DFT results

According to r²SCAN on PBEsol geometries, carbon atoms inserted at random interstitial positions in NiSi (nickel monosilicide) (#62) (defect-to-lattice-site ratio 3.1:100, DFT site search used to set the initial position) (remark: the interstitials may not be on their most stable site) has a change in energy per interstitial if begun instead on the site that a learned potential chose of 0.12 eV.

At the r²SCAN on PBEsol geometries level, oxygen atoms inserted at random interstitial positions in Ni2Al3 (#164) (6.0 per 100 lattice sites, begun near sites of Ni, with those atoms pushed between the sites instead) (remark: not fully relaxed) shows a change in energy per interstitial if begun instead on the site that a learned potential chose of 0.87 eV and a change in energy per interstitial if begun instead on the site that a DFT search chose of 0.73 eV.